First-principles data

With SCAN, we obtain for Y substituting for Sc in LiSc2Pt (Fm-3m) (1 in 16) (remark: doubtful: it includes the strain energy of another functional's geometry) a ΔE_sub of 0.35 eV.

Calculations on a (0 1 0) slab of orthorhombic W₅Mo (Cmmm, no. 65) (thickness t = 9.0 Å) with r²SCAN+SOC (remark: doubtful: it includes the strain energy of another functional's geometry) yield a γ_surf of 3.47 J/m2.

Calculations on a (1 0 0) slab of monoclinic Sc₃In₂AlN₆ (C2/m, no. 12) (thickness t = 14.3 Å) with revPBE yield a VBM depth below vacuum of 3.55 eV.

Calculations on sinoite (Si₂N₂O) with MACE-MPA-0+D3(BJ) (machine-learned potential) yield a Voigt–Reuss–Hill shear modulus of 90.60 GPa and a modulus of elasticity (Hill average) of 209.0 GPa. Experimentally, it has a shear modulus of 92 GPa (ceramic, hot-pressed) and a Young's modulus of 220 GPa (ceramic, hot-pressed).

With DFT-PBE, we obtain for a (1 0 0) slab of orthorhombic Ga₂AlAs₃ (Imm2, no. 44) (thickness t = 10.0 Å) an electron affinity (EA) of 4.23 eV.

Calculations on a (1 1 1) slab of L12 TiPt₃ (Pm3̄m, no. 221) (thickness t = 9.0 Å) with DFT-PBEsol yield a density of states within about 0.2 eV of the Fermi energy of 0.493 states/eV per atom.

Calculations on a (0 1 0) slab of monoclinic Ni₂PAs (C2/m, no. 12) (thickness t = 7.0 Å) with DFT-PBEsol yield a γ_surf of 1.17 J/m2.

Calculations on the (11-20) surface of Li2ClI (R-3m) (6.0 Å film) with PET-OMat-S (machine-learned potential) yield a γ_surf of 0.19 J/m2.